First-principles data

compound & case & method & remark & C_Q (e²qQ/h) of ¹¹⁵In [MHz] & η$_{Q}$ \\
\hline
amorphous InGaZnO4 of low density (5.53 g/cm³) & In atom (with a share of the trapped electrons; neighbours O at 2.13, 2.25, 2.29 and 2.64 Å; nearest metal In at 2.85 Å; 1.93 Å from the defect) at an O vacancy holding one H (charge -1; as H on metal; the missing O was bonded to 2 In and 1 Ga; nearest metals In at 1.9 Å, Ga at 1.9 Å, In at 2.1 Å, Zn at 3.9 Å and Zn at 3.9 Å) & r²SCAN & such values missed their lab check, which had only other elements; a learned potential made the glass; metals trap two of the electrons, and in HSE06 such forms are almost never as stable as charge +1 & 335 & 0.72 \\